[LDA (VWN)] V2CAsP in P2/m: N(E) within ~0.4 eV of EF = 0.516 states/eV per atom
[vdW-DF-cx] ZnAuNi₂ in C2/m, No. 12: N(E) within ~0.4 eV of EF = 1.151 states/eV per atom, max. atomic spin moment ms = 0.002 Bohr magnetons
[HSE06 hybrid DFT] AlGa₂SbAs₂ in C222, No. 21: N(E) within ~0.4 eV of EF = 0.290 states/eV per atom
[r2SCAN meta-GGA] ordered YTe₁.₂₅Se₀.₇₅ in Fmm2, No. 42: N(E) within ~0.4 eV of EF = 0.160 states/eV per atom, highest zone-center phonon frequency of the computed cell = 179.9 cm-1
[HSE06 hybrid DFT] Y₆P₃Te₂S in C2/m, No. 12: N(E) within ~0.4 eV of EF = 0.292 states/eV per atom, alloy formation enthalpy from the R3̄m parent compounds Y₂PTe and Y₂PS = 31.98 meV/atom
[GFN1-xTB (tight binding)] W₃S₈O in Cmmm, No. 65, under 8 GPa pressure: N(E) within ~0.4 eV of EF = 0.404 states/eV per atom
[DFT (PBEsol)] Ta₂Nb in Fd3̄m, No. 227: N(E) within ~0.4 eV of EF = 1.097 states/eV per atom, Hill-averaged shear modulus GH = 54.62 GPa, E_VRH = 149.9 GPa, C11 = 268.6 GPa, C12 = 159.9 GPa, C44 = 54.78 GPa
[optB88-vdW] Bi₃Ba₂ in C2/m, No. 12: N(E) within ~0.4 eV of EF = 0.461 states/eV per atom
[GAM] Ta₃ZrSi₄Te₄ in I4mm, No. 107, (001) in-plane biaxial strain of +1.2%: N(E) within ~0.4 eV of EF = 0.396 states/eV per atom
[DFT (PBEsol)] Pt₄Ru₂Sc₅Zr in I4/mmm, No. 139: N(E) within ~0.4 eV of EF = 0.569 states/eV per atom, highest zone-center phonon frequency of the computed cell = 319.8 cm-1, alloy formation enthalpy from the P4/mmm parent compounds Sc₃RuPt₂ and Zr₃RuPt₂ = 20.85 meV/atom
[DFT (PBEsol)] Ca3LaPd2Zn4 in C2: N(E) within ~0.4 eV of EF = 0.547 states/eV per atom, Hill-averaged shear modulus GH = 24.29 GPa, E_VRH = 63.96 GPa, highest zone-center phonon frequency of the computed cell = 238.8 cm-1, alloy formation enthalpy from the Immm parent compounds Ca₂PdZn₂ and La₂PdZn₂ = 4.978 meV/atom, νH = 0.317
[HSE06 hybrid DFT] TaNbWMo in I4/mmm: N(E) within ~0.4 eV of EF = 0.628 states/eV per atom, highest zone-center phonon frequency of the computed cell = 253.8 cm-1, alloy formation enthalpy from the P4/mmm parent compounds Ta₂WMo and Nb₂WMo = -0.641 meV/atom